Computed values

crystal, space group, theory, lowest zone-centre optic mode frequency (negative when imaginary) [cm-1]
monoclinic MgSc5N6, C2/m, DFT-PBEsol, 218.3